Calculated properties

Q: What does PET-OMat-S (machine-learned potential) give for BaIrNiCu (R3m) (+1.6% (0001) biaxial strain, out-of-plane dimension fixed)?
A: The softest optical mode frequency at q = 0 (negative if unstable) is 46.05 1/cm.